At the r2SCAN meta-GGA level, N$_4$O$_2$Zr$_9$ [C2/m] shows a heat of formation of -1.75 eV/atom.

According to HSE06 hybrid DFT, Be$_2$N$_3$P [Cmc2$_1$] has a heat of formation of -1.10 eV/atom.

At the r2SCAN+rVV10 level, the zinc telluride ZnTe [P6$_4$22] shows a heat of formation of -0.39 eV/atom. Measurements on ZnTe (F-43m) find a formation enthalpy of -30 kcal/mol (298 K).

According to r2SCAN+rVV10, the scandium zirconium antimonide ScZr$_2$Sb [P4$_2$/mmc] has a heat of formation of -0.50 eV/atom.

At the r2SCAN meta-GGA level, Fe$_{13}$Ir$_3$ intermetallic [P4/mmm] shows a heat of formation of -0.13 eV/atom.

At the r2SCAN+rVV10 level, the iron vanadium selenide FeV$_2$Se$_5$ [Cmcm] shows a heat of formation of -0.71 eV/atom.

According to r2SCAN+U, AlCa$_3$O$_{12}$ScSi$_3$ [Ia$\bar{3}$] has a heat of formation of -3.47 eV/atom.

At the r2SCAN+rVV10 level, the actinium tin telluride Ac$_2$SnTe [I4$_1$/amd] shows a heat of formation of -1.41 eV/atom.

At the r2SCAN meta-GGA level, N$_3$SiY$_4$ [P6$_3$/mmc] shows a heat of formation of -1.58 eV/atom.

At the r2SCAN+rVV10 level, Pb2CoWO6 (lead cobalt tungstate) [C2/m] shows a heat of formation of -1.75 eV/atom.

At the r2SCAN+rVV10 level, PdAu intermetallic [R$\bar{3}$m] shows a heat of formation of -0.07 eV/atom.

According to r2SCAN meta-GGA, Y$_2$Ga$_7$ intermetallic [P$\bar{3}$m1] has a heat of formation of -0.49 eV/atom.

At the r2SCAN+rVV10 level, BiSb$_3$Se$_6$ [P2$_1$/m] shows a heat of formation of -0.30 eV/atom.

At the r2SCAN+rVV10 level, BaGeS$_3$ [P2$_1$/c] shows a heat of formation of -1.35 eV/atom.

According to r2SCAN meta-GGA, HoNiCu$_4$ intermetallic [P$\bar{6}$m2] has a heat of formation of -0.24 eV/atom.

According to r2SCAN+rVV10, C$_3$F$_2$K$_2$O$_9$Pb$_3$ [P6$_3$/mmc] has a heat of formation of -1.86 eV/atom.

At the r2SCAN+rVV10 level, K3Ir2Zn7 [I4/mmm] shows a heat of formation of 0.00 eV/atom.

According to r2SCAN meta-GGA, the palladium telluride PdTe$_4$ [Pmna] has a heat of formation of -0.13 eV/atom.

According to r2SCAN meta-GGA, Eu$_2$AuPb intermetallic [P4/mmm] has a heat of formation of -0.78 eV/atom.

At the r2SCAN meta-GGA level, Al$_2$As$_2$O$_7$Sr [R32] shows a heat of formation of -2.53 eV/atom.

According to r2SCAN meta-GGA, Y$_2$Rh$_2$In intermetallic [P4/mbm] has a heat of formation of -0.81 eV/atom.

According to r2SCAN+U+rVV10, the zirconium vanadium oxide Zr$_4$VO$_8$ [C2] has a heat of formation of -3.13 eV/atom.

According to r2SCAN+rVV10, BaO$_6$SnSrZr [P4/nmm] has a heat of formation of -3.09 eV/atom.

According to r2SCAN meta-GGA, Ni6ZnSb [P-6m2] has a heat of formation of -0.10 eV/atom.

According to r2SCAN meta-GGA, AlBCu$_2$S$_4$ [I$\bar{4}$] has a heat of formation of -0.70 eV/atom.

According to r2SCAN meta-GGA, the scandium chromium boride ScCrB$_4$ [Pbam] has a heat of formation of -0.74 eV/atom.

According to r2SCAN meta-GGA, the silver cadmium zinc telluride AgCd$_8$Zn$_3$Te$_{12}$ [P1] has a heat of formation of -0.50 eV/atom.

At the r2SCANh level, Hf8Sn7O32N [Fmmm] shows a heat of formation of -2.49 eV/atom.

At the r2SCAN meta-GGA level, the scandium technetium silicide Sc$_2$Tc$_3$Si$_4$ [P2$_1$/c] shows a heat of formation of -0.82 eV/atom.

At the r2SCAN meta-GGA level, C$_{16}$CrO$_{48}$Ti$_7$ [P$\bar{1}$] shows a heat of formation of -1.91 eV/atom.

At the r2SCANh level, Bi$_7$Ga$_{16}$PS$_{32}$ [I4] shows a heat of formation of -0.70 eV/atom.

According to r2SCAN meta-GGA, HoNi4In6 [No. 121] has a heat of formation of -0.34 eV/atom.